Calculated properties

Formula, Case, Theory, Remark, Result
the gas-phase ligand exchange Cu(iPr-amd) + SiH3N(CH3)2 → Cu(N(CH3)2) + SiH3N(C(CH3)(NCH(CH3)2))(CH(CH3)2), "iPr-amd: N,N'-diisopropylacetamidinate", transition-state theory with Eckart tunneling on r2SCAN-D4//ωB97X-D3(BJ), "not checked against measurements; in ωB97M-V at 300 °C it's limited by the products' separation, so only an upper bound; overstated, as the saddle lies below the reactants", "log10 of the rate constant in cm³ molecule⁻¹ s⁻¹ (100 °C, high-pressure limit) -20.4; log10 of the rate constant in cm³ molecule⁻¹ s⁻¹ (200 °C, high-pressure limit) -18.1; log10 of the rate constant in cm³ molecule⁻¹ s⁻¹ (300 °C, high-pressure limit) -16.6; log10 of the rate constant in cm³ molecule⁻¹ s⁻¹ (400 °C, high-pressure limit) -15.6"
gas-phase reaction Si(OCH3)3(CH2CH2CH3) + HOSiH2OSiH2OH → Si(OCH3)2(CH2CH2CH3)(OSiH2OSiH2OH) + CH3OH, path: proton relay through the neighboring OH; second reactant: a molecular model of a pair of neighbouring silanols; surface modeled: silica, transition-state theory with Eckart tunneling on PW6B95-D3(BJ)//ωB97X-D3(BJ), not checked against measurements; the direct proton transfer may be lower, "log10 of the rate constant in cm³ molecule⁻¹ s⁻¹ (100 °C, high-pressure limit) -29.6; log10 of the rate constant in cm³ molecule⁻¹ s⁻¹ (200 °C, high-pressure limit) -27.4; log10 of the rate constant in cm³ molecule⁻¹ s⁻¹ (300 °C, high-pressure limit) -25.9; log10 of the rate constant in cm³ molecule⁻¹ s⁻¹ (400 °C, high-pressure limit) -24.8"
ScBr2 + HBr abstraction channel of the gas-phase H + ScBr3 reaction, -, transition-state theory with Eckart tunneling on PW6B95-D3(BJ)//ωB97X-D3(BJ), "not checked against measurements; in ωB97M-V at 300 °C it's limited by the products' separation, so only an upper bound; overstated, as the saddle lies below the reactants", "log10 of the rate constant in cm³ molecule⁻¹ s⁻¹ (100 °C, high-pressure limit) -16.2; log10 of the rate constant in cm³ molecule⁻¹ s⁻¹ (200 °C, high-pressure limit) -14.4; log10 of the rate constant in cm³ molecule⁻¹ s⁻¹ (300 °C, high-pressure limit) -13.2; log10 of the rate constant in cm³ molecule⁻¹ s⁻¹ (400 °C, high-pressure limit) -12.3"
homogeneous gas-phase protolytic reaction between WO2Cl2 and N2H4 producing WO2(NH2NH)Cl and HCl, -, transition-state theory with Eckart tunneling on PW6B95-D3(BJ)//ωB97X-D3(BJ), the same calculation in ωB97M-V missed its lab check on rates, "log10 of the rate constant in cm³ molecule⁻¹ s⁻¹ (100 °C, high-pressure limit) -17.1; log10 of the rate constant in cm³ molecule⁻¹ s⁻¹ (200 °C, high-pressure limit) -16.6; log10 of the rate constant in cm³ molecule⁻¹ s⁻¹ (300 °C, high-pressure limit) -16.2; log10 of the rate constant in cm³ molecule⁻¹ s⁻¹ (400 °C, high-pressure limit) -15.9"
silyl-transfer reaction RhCl(CO)2 + Si2H6 → Rh(SiH3)(CO)2 + SiH3Cl in the gas phase, -, transition-state theory with Eckart tunneling on PW6B95-D3(BJ)//ωB97X-D3(BJ), "not checked against measurements; in ωB97M-V at 300 °C it's limited by collisions, so only an upper bound; overstated, as the saddle lies below the reactants", "log10 of the rate constant in cm³ molecule⁻¹ s⁻¹ (100 °C, high-pressure limit) -9.5; log10 of the rate constant in cm³ molecule⁻¹ s⁻¹ (200 °C, high-pressure limit) -9.4; log10 of the rate constant in cm³ molecule⁻¹ s⁻¹ (300 °C, high-pressure limit) -9.4; log10 of the rate constant in cm³ molecule⁻¹ s⁻¹ (400 °C, high-pressure limit) -9.4"
the gas-phase oxidative addition Rh(acac)(CO) + CH3CH2I → Rh(C2H5)(acac)I(CO), acac: acetylacetonate, transition-state theory with Eckart tunneling on ωB97M-V//ωB97X-D3(BJ), "this method missed its lab check on rates; overstated, as the saddle lies below the reactants; may be far slower at low pressure; backside and radical paths weren't searched", "log10 of the rate constant in cm³ molecule⁻¹ s⁻¹ (100 °C, high-pressure limit) -12.2; log10 of the rate constant in cm³ molecule⁻¹ s⁻¹ (200 °C, high-pressure limit) -12.9; log10 of the rate constant in cm³ molecule⁻¹ s⁻¹ (300 °C, high-pressure limit) -13.3; log10 of the rate constant in cm³ molecule⁻¹ s⁻¹ (400 °C, high-pressure limit) -13.6"
the gas-phase protolysis MoH2Cp2 + CH3OH → MoH(CH3O)Cp2 + H2, -, transition-state theory with Eckart tunneling on PW6B95-D3(BJ)//ωB97X-D3(BJ), the same calculation in ωB97M-V missed its lab check on rates, "log10 of the rate constant in cm³ molecule⁻¹ s⁻¹ (100 °C, high-pressure limit) -43.9; log10 of the rate constant in cm³ molecule⁻¹ s⁻¹ (200 °C, high-pressure limit) -37.7; log10 of the rate constant in cm³ molecule⁻¹ s⁻¹ (300 °C, high-pressure limit) -33.5; log10 of the rate constant in cm³ molecule⁻¹ s⁻¹ (400 °C, high-pressure limit) -30.6"
gas-phase oxidative addition RhCp(CO) + CH4 → RhH(CH3)Cp(CO), -, transition-state theory with Eckart tunneling on PBE0-D3(BJ)//ωB97X-D3(BJ), "the same calculation in ωB97M-V missed its lab check on rates; overstated, as the saddle lies below the reactants; may be far slower at low pressure", "log10 of the rate constant in cm³ molecule⁻¹ s⁻¹ (100 °C, high-pressure limit) -9.4; log10 of the rate constant in cm³ molecule⁻¹ s⁻¹ (200 °C, high-pressure limit) -10.0; log10 of the rate constant in cm³ molecule⁻¹ s⁻¹ (300 °C, high-pressure limit) -10.4; log10 of the rate constant in cm³ molecule⁻¹ s⁻¹ (400 °C, high-pressure limit) -10.7"
the gas-phase abstraction SiH2Cl2 + NH2 → SiHCl2 + NH3, -, transition-state theory with Eckart tunneling on PW6B95-D3(BJ)//ωB97X-D3(BJ), -, "log10 of the rate constant in cm³ molecule⁻¹ s⁻¹ (100 °C, high-pressure limit) -13.6; log10 of the rate constant in cm³ molecule⁻¹ s⁻¹ (200 °C, high-pressure limit) -13.4; log10 of the rate constant in cm³ molecule⁻¹ s⁻¹ (300 °C, high-pressure limit) -13.2; log10 of the rate constant in cm³ molecule⁻¹ s⁻¹ (400 °C, high-pressure limit) -13.1"
gas-phase NH3 activation by RhCl3 through oxidative addition to yield RhH(NH2)Cl3, -, transition-state theory with Eckart tunneling on PW6B95-D3(BJ)//ωB97X-D3(BJ), "the same calculation in ωB97M-V missed its lab check on rates; a ground state's spin is unsure; needs a change of spin, so may be far slower; may be far slower at low pressure; the pair may be trapped as a complex", "log10 of the rate constant in cm³ molecule⁻¹ s⁻¹ (100 °C, triplet path, high-pressure limit) -21.6; log10 of the rate constant in cm³ molecule⁻¹ s⁻¹ (200 °C, triplet path, high-pressure limit) -19.8; log10 of the rate constant in cm³ molecule⁻¹ s⁻¹ (300 °C, triplet path, high-pressure limit) -18.6; log10 of the rate constant in cm³ molecule⁻¹ s⁻¹ (400 °C, triplet path, high-pressure limit) -17.7"
silyl-transfer reaction SiH2Cl2 + Si2Cl6 → SiHCl2SiCl3 + SiHCl3 in the gas phase, -, transition-state theory with Eckart tunneling on ωB97M-V//ωB97X-D3(BJ), not checked against measurements, "log10 of the rate constant in cm³ molecule⁻¹ s⁻¹ (100 °C, high-pressure limit) -53.8; log10 of the rate constant in cm³ molecule⁻¹ s⁻¹ (200 °C, high-pressure limit) -45.6; log10 of the rate constant in cm³ molecule⁻¹ s⁻¹ (300 °C, high-pressure limit) -40.3; log10 of the rate constant in cm³ molecule⁻¹ s⁻¹ (400 °C, high-pressure limit) -36.5"
gas-phase reaction NH3 + Si(CH3)(OSiH3)3 → CH4 + Si(NH2)(OSiH3)3, second reactant: a molecular model of a methyl; surface modeled: a low-k organosilicate, transition-state theory with Eckart tunneling on r2SCAN-D4//ωB97X-D3(BJ), not checked against measurements, "log10 of the rate constant in cm³ molecule⁻¹ s⁻¹ (100 °C, high-pressure limit) -40.3; log10 of the rate constant in cm³ molecule⁻¹ s⁻¹ (200 °C, high-pressure limit) -34.7; log10 of the rate constant in cm³ molecule⁻¹ s⁻¹ (300 °C, high-pressure limit) -31.0; log10 of the rate constant in cm³ molecule⁻¹ s⁻¹ (400 °C, high-pressure limit) -28.3"
gas-phase oxidative addition MoCp(CO)(NO) + NH3 → MoH(NH2)Cp(CO)(NO), -, transition-state theory with Eckart tunneling on PW6B95-D3(BJ)//ωB97X-D3(BJ) (ωB97X-V for some structures), the same calculation in ωB97M-V missed its lab check on rates; may be far slower at low pressure; the pair may be trapped as a complex, "log10 of the rate constant in cm³ molecule⁻¹ s⁻¹ (100 °C, high-pressure limit) -15.7; log10 of the rate constant in cm³ molecule⁻¹ s⁻¹ (200 °C, high-pressure limit) -15.3; log10 of the rate constant in cm³ molecule⁻¹ s⁻¹ (300 °C, high-pressure limit) -14.9; log10 of the rate constant in cm³ molecule⁻¹ s⁻¹ (400 °C, high-pressure limit) -14.7"
gas-phase reaction Hf(CH3)2Cp2 + cyclo[OSiH2OSiH2OSiH2] → Hf(OSiH2OSiH2OSiH2CH3)(CH3)Cp2, second reactant: a molecular model of a siloxane ring of three Si; surface modeled: silica, transition-state theory with Eckart tunneling on r2SCAN-D4//ωB97X-D3(BJ), not checked against measurements, "log10 of the rate constant in cm³ molecule⁻¹ s⁻¹ (100 °C, high-pressure limit) -29.1; log10 of the rate constant in cm³ molecule⁻¹ s⁻¹ (200 °C, high-pressure limit) -26.6; log10 of the rate constant in cm³ molecule⁻¹ s⁻¹ (300 °C, high-pressure limit) -25.0; log10 of the rate constant in cm³ molecule⁻¹ s⁻¹ (400 °C, high-pressure limit) -23.8"
gas-phase silylation Si(CH3)3(N(CH3)2) + SiH4 → CH3N(CH3)Si(CH3)2SiH3 + CH4, -, transition-state theory with Eckart tunneling on r2SCAN-D4//ωB97X-D3(BJ), not checked against measurements, "log10 of the rate constant in cm³ molecule⁻¹ s⁻¹ (100 °C, high-pressure limit) -53.3; log10 of the rate constant in cm³ molecule⁻¹ s⁻¹ (200 °C, high-pressure limit) -45.0; log10 of the rate constant in cm³ molecule⁻¹ s⁻¹ (300 °C, high-pressure limit) -39.5; log10 of the rate constant in cm³ molecule⁻¹ s⁻¹ (400 °C, high-pressure limit) -35.6"
gas-phase oxidative addition Ru(acac)2(CO) + HCl → RuH(acac)2Cl(CO), acac: acetylacetonate, transition-state theory with Eckart tunneling on PW6B95-D3(BJ)//ωB97X-D3(BJ), the same calculation in ωB97M-V missed its lab check on rates; may be far slower at low pressure, "log10 of the rate constant in cm³ molecule⁻¹ s⁻¹ (100 °C, high-pressure limit) -22.0; log10 of the rate constant in cm³ molecule⁻¹ s⁻¹ (200 °C, high-pressure limit) -20.2; log10 of the rate constant in cm³ molecule⁻¹ s⁻¹ (300 °C, high-pressure limit) -19.0; log10 of the rate constant in cm³ molecule⁻¹ s⁻¹ (400 °C, high-pressure limit) -18.1"
vapor-phase conversion of NbF5 and SiCl3 into NbF4 and SiCl3F by an abstraction mechanism, -, transition-state theory with Eckart tunneling on PW6B95-D3(BJ)//ωB97X-D3(BJ), not checked against measurements, "log10 of the rate constant in cm³ molecule⁻¹ s⁻¹ (100 °C, high-pressure limit) -15.5; log10 of the rate constant in cm³ molecule⁻¹ s⁻¹ (200 °C, high-pressure limit) -15.4; log10 of the rate constant in cm³ molecule⁻¹ s⁻¹ (300 °C, high-pressure limit) -15.4; log10 of the rate constant in cm³ molecule⁻¹ s⁻¹ (400 °C, high-pressure limit) -15.3"
vapor-phase conversion of ScCl3 and CH3 into ScCl2 and CH3Cl by an abstraction mechanism, -, transition-state theory with Eckart tunneling on PBE0-D3(BJ)//ωB97X-D3(BJ), "not checked against measurements; in ωB97M-V at 300 °C it's limited by the products' separation, so only an upper bound", "log10 of the rate constant in cm³ molecule⁻¹ s⁻¹ (100 °C, high-pressure limit) -30.2; log10 of the rate constant in cm³ molecule⁻¹ s⁻¹ (200 °C, high-pressure limit) -25.9; log10 of the rate constant in cm³ molecule⁻¹ s⁻¹ (300 °C, high-pressure limit) -23.1; log10 of the rate constant in cm³ molecule⁻¹ s⁻¹ (400 °C, high-pressure limit) -21.1"
insertion channel of the gas-phase SiCl2 + SiBr4 reaction leading to SiBr3SiBrCl2, -, transition-state theory with Eckart tunneling on ωB97M-V//ωB97X-D3(BJ), this method missed its lab check on rates; may be far slower at low pressure, "log10 of the rate constant in cm³ molecule⁻¹ s⁻¹ (100 °C, high-pressure limit) -21.5; log10 of the rate constant in cm³ molecule⁻¹ s⁻¹ (200 °C, high-pressure limit) -20.1; log10 of the rate constant in cm³ molecule⁻¹ s⁻¹ (300 °C, high-pressure limit) -19.2; log10 of the rate constant in cm³ molecule⁻¹ s⁻¹ (400 °C, high-pressure limit) -18.5"
the gas-phase abstraction MoO2Cl2 + CH3 → MoO2Cl + CH3Cl, -, transition-state theory with Eckart tunneling on ωB97M-V//ωB97X-D3(BJ), not checked against measurements, "log10 of the rate constant in cm³ molecule⁻¹ s⁻¹ (100 °C, high-pressure limit) -21.6; log10 of the rate constant in cm³ molecule⁻¹ s⁻¹ (200 °C, high-pressure limit) -19.8; log10 of the rate constant in cm³ molecule⁻¹ s⁻¹ (300 °C, high-pressure limit) -18.6; log10 of the rate constant in cm³ molecule⁻¹ s⁻¹ (400 °C, high-pressure limit) -17.7"
addition channel of the gas-phase MoOCl4 + CH3OH reaction leading to Mo(CH3O)(OH)Cl4, -, transition-state theory with Eckart tunneling on PBE0-D3(BJ)//ωB97X-D3(BJ) (ωB97X-V for some structures), not checked against measurements; may be far slower at low pressure, "log10 of the rate constant in cm³ molecule⁻¹ s⁻¹ (100 °C, high-pressure limit) -26.0; log10 of the rate constant in cm³ molecule⁻¹ s⁻¹ (200 °C, high-pressure limit) -23.6; log10 of the rate constant in cm³ molecule⁻¹ s⁻¹ (300 °C, high-pressure limit) -22.0; log10 of the rate constant in cm³ molecule⁻¹ s⁻¹ (400 °C, high-pressure limit) -20.9"
gas-phase abstraction Ir(acac)(cod) + OH → Ir(CH3C(O)CHC(CH2)O)(cod) + H2O, "acac: acetylacetonate, cod: 1,5-cyclooctadiene", transition-state theory with Eckart tunneling on PW6B95-D3(BJ)//ωB97X-D3(BJ), "not checked against measurements; part of the path wasn't followed, so the barrier may be higher; overstated, as the saddle lies below the reactants", "log10 of the rate constant in cm³ molecule⁻¹ s⁻¹ (100 °C, high-pressure limit) -11.9; log10 of the rate constant in cm³ molecule⁻¹ s⁻¹ (200 °C, high-pressure limit) -12.3; log10 of the rate constant in cm³ molecule⁻¹ s⁻¹ (300 °C, high-pressure limit) -12.6; log10 of the rate constant in cm³ molecule⁻¹ s⁻¹ (400 °C, high-pressure limit) -12.7"
homogeneous gas reaction in which TaF5 and SiH2Cl2 swap ligands to yield TaClF4 and SiH2ClF, -, transition-state theory with Eckart tunneling on r2SCAN-D4//ωB97X-D3(BJ), not checked against measurements, "log10 of the rate constant in cm³ molecule⁻¹ s⁻¹ (100 °C, high-pressure limit) -19.6; log10 of the rate constant in cm³ molecule⁻¹ s⁻¹ (200 °C, high-pressure limit) -18.6; log10 of the rate constant in cm³ molecule⁻¹ s⁻¹ (300 °C, high-pressure limit) -17.8; log10 of the rate constant in cm³ molecule⁻¹ s⁻¹ (400 °C, high-pressure limit) -17.3"
gas-phase Si2H6 activation by RuCl2(CO)2 through oxidative addition to yield Ru(SiH3)2Cl2(CO)2, -, transition-state theory with Eckart tunneling on r2SCAN-D4//ωB97X-D3(BJ), "the same calculation in ωB97M-V missed its lab check on rates; needs a change of spin, so may be far slower; may be far slower at low pressure; a path in another spin may be far faster", "log10 of the rate constant in cm³ molecule⁻¹ s⁻¹ (100 °C, triplet path, high-pressure limit) -24.2; log10 of the rate constant in cm³ molecule⁻¹ s⁻¹ (200 °C, triplet path, high-pressure limit) -22.1; log10 of the rate constant in cm³ molecule⁻¹ s⁻¹ (300 °C, triplet path, high-pressure limit) -20.6; log10 of the rate constant in cm³ molecule⁻¹ s⁻¹ (400 °C, triplet path, high-pressure limit) -19.6"
gas-phase oxidative addition Ir(C2H4)(acac) + H2O → IrH(C2H4)(acac)(OH), acac: acetylacetonate, transition-state theory with Eckart tunneling on ωB97M-V//ωB97X-D3(BJ), "this method missed its lab check on rates; overstated, as the saddle lies below the reactants; may be far slower at low pressure", "log10 of the rate constant in cm³ molecule⁻¹ s⁻¹ (100 °C, high-pressure limit) -9.4; log10 of the rate constant in cm³ molecule⁻¹ s⁻¹ (200 °C, high-pressure limit) -9.9; log10 of the rate constant in cm³ molecule⁻¹ s⁻¹ (300 °C, high-pressure limit) -10.4; log10 of the rate constant in cm³ molecule⁻¹ s⁻¹ (400 °C, high-pressure limit) -10.8"
vapor-phase conversion of Ir(acac)(CO) into IrH(CH3O)(acac)(CO) by oxidative addition of CH3OH, acac: acetylacetonate, transition-state theory with Eckart tunneling on r2SCAN-D4//ωB97X-D3(BJ), "the same calculation in ωB97M-V missed its lab check on rates; overstated, as the saddle lies below the reactants; may be far slower at low pressure", "log10 of the rate constant in cm³ molecule⁻¹ s⁻¹ (100 °C, high-pressure limit) -9.4; log10 of the rate constant in cm³ molecule⁻¹ s⁻¹ (200 °C, high-pressure limit) -9.3; log10 of the rate constant in cm³ molecule⁻¹ s⁻¹ (300 °C, high-pressure limit) -9.3; log10 of the rate constant in cm³ molecule⁻¹ s⁻¹ (400 °C, high-pressure limit) -9.5"
homogeneous gas reaction in which GeH4 and AlCl3 swap ligands to yield GeH3Cl and AlHCl2, -, transition-state theory with Eckart tunneling on PBE0-D3(BJ)//ωB97X-D3(BJ), not checked against measurements, "log10 of the rate constant in cm³ molecule⁻¹ s⁻¹ (100 °C, high-pressure limit) -22.6; log10 of the rate constant in cm³ molecule⁻¹ s⁻¹ (200 °C, high-pressure limit) -20.4; log10 of the rate constant in cm³ molecule⁻¹ s⁻¹ (300 °C, high-pressure limit) -19.0; log10 of the rate constant in cm³ molecule⁻¹ s⁻¹ (400 °C, high-pressure limit) -18.0"
vapor-phase conversion of AlH(CH3)2 and NH2 into AlH(CH2)(CH3) and NH3 by an abstraction mechanism, -, transition-state theory with Eckart tunneling on ωB97M-V//ωB97X-D3(BJ), "overstated, as the saddle lies below the reactants", "log10 of the rate constant in cm³ molecule⁻¹ s⁻¹ (100 °C, high-pressure limit) -10.1; log10 of the rate constant in cm³ molecule⁻¹ s⁻¹ (200 °C, high-pressure limit) -10.7; log10 of the rate constant in cm³ molecule⁻¹ s⁻¹ (300 °C, high-pressure limit) -11.1; log10 of the rate constant in cm³ molecule⁻¹ s⁻¹ (400 °C, high-pressure limit) -11.3"
the gas-phase reaction SiCl3(CH2CH2CH3) + Si(OOH)(OSiH3)3 → Si(OSiH3)3(OOSiCl2(CH2CH2CH3)) + HCl, second reactant: a molecular model of a hydroperoxide; surface modeled: silica, transition-state theory with Eckart tunneling on ωB97M-V//ωB97X-D3(BJ), not checked against measurements, "log10 of the rate constant in cm³ molecule⁻¹ s⁻¹ (100 °C, high-pressure limit) -29.2; log10 of the rate constant in cm³ molecule⁻¹ s⁻¹ (200 °C, high-pressure limit) -26.8; log10 of the rate constant in cm³ molecule⁻¹ s⁻¹ (300 °C, high-pressure limit) -25.2; log10 of the rate constant in cm³ molecule⁻¹ s⁻¹ (400 °C, high-pressure limit) -24.0"
gas-phase ligand substitution of the iridium acetylacetonate complex Ir(acac)(CO)2 with SiCl4 yielding IrCl(CO)2 and SiCl3OC(CH3)(CHC(CH3)(O)), acac: acetylacetonate, transition-state theory with Eckart tunneling on r2SCAN-D4//ωB97X-D3(BJ), not checked against measurements, "log10 of the rate constant in cm³ molecule⁻¹ s⁻¹ (100 °C, high-pressure limit) -29.8; log10 of the rate constant in cm³ molecule⁻¹ s⁻¹ (200 °C, high-pressure limit) -26.8; log10 of the rate constant in cm³ molecule⁻¹ s⁻¹ (300 °C, high-pressure limit) -24.8; log10 of the rate constant in cm³ molecule⁻¹ s⁻¹ (400 °C, high-pressure limit) -23.4"
the gas-phase abstraction PtCl2(CO)2 + SiCl3 → PtCl(CO)2 + SiCl4, -, transition-state theory with Eckart tunneling on ωB97M-V//ωB97X-D3(BJ), "not checked against measurements; overstated, as the saddle lies below the reactants; strong spin-orbit coupling is left out", "log10 of the rate constant in cm³ molecule⁻¹ s⁻¹ (100 °C, high-pressure limit) -9.6; log10 of the rate constant in cm³ molecule⁻¹ s⁻¹ (200 °C, high-pressure limit) -9.7; log10 of the rate constant in cm³ molecule⁻¹ s⁻¹ (300 °C, high-pressure limit) -10.3; log10 of the rate constant in cm³ molecule⁻¹ s⁻¹ (400 °C, high-pressure limit) -10.9"
gas-phase abstraction Ti(N(CH3)2)4 + CH3 → Ti(CH3NCH2)(N(CH3)2)3 + CH4, -, transition-state theory with Eckart tunneling on ωB97M-V//ωB97X-D3(BJ), not checked against measurements, "log10 of the rate constant in cm³ molecule⁻¹ s⁻¹ (100 °C, high-pressure limit) -16.9; log10 of the rate constant in cm³ molecule⁻¹ s⁻¹ (200 °C, high-pressure limit) -16.1; log10 of the rate constant in cm³ molecule⁻¹ s⁻¹ (300 °C, high-pressure limit) -15.5; log10 of the rate constant in cm³ molecule⁻¹ s⁻¹ (400 °C, high-pressure limit) -15.0"